PBEsol run on AgAlCu (#156) finished: resistivity times mean free path, ρλ (mean over directions) = 9.037 10⁻¹⁶ Ω m², resistivity times mean free path, ρλ (in the basal plane) = 8.956 10⁻¹⁶ Ω m², resistivity times mean free path, ρλ (along c) = 9.204 10⁻¹⁶ Ω m², Poisson's ratio (Hill average) = 0.354, longitudinal speed of sound in a polycrystal = 4.775 km/s, transverse speed of sound in a polycrystal = 2.272 km/s
PBE run on N₃VZr₂ (#139), constrained to the HfZr₂N₃ lattice finished: resistivity times mean free path, ρλ (mean over directions) = 11.98 10⁻¹⁶ Ω m², resistivity times mean free path, ρλ (in the basal plane) = 9.113 10⁻¹⁶ Ω m², resistivity times mean free path, ρλ (along c) = 32.31 10⁻¹⁶ Ω m²